{"formula": "InAl3P4", "sg": "P-43m", "case": "Sb on In's site, an ordered alloy", "xc": "r2SCAN", "net atomic charge of Sb from Bader analysis, defect charge state +2 [e]": 0.87, "net atomic charge of Sb from Bader analysis, defect charge state +1 [e]": 0.78, "net atomic charge of Sb from Bader analysis, defect charge state 0 [e]": 0.74, "net atomic charge of Sb from Bader analysis, defect charge state -1 [e]": 0.43}